First-principles data

| formula | method | remark | energy of reaction with all species adsorbed separately [eV] |
|---|---|---|---|
| SiBr3CH3_ads → SiBr2CH3_ads + Br_ads on silicon-terminated tetragonal WSi2(112) | optB88-vdW//rev-vdW-DF2 | not checked against measurements | -1.50 |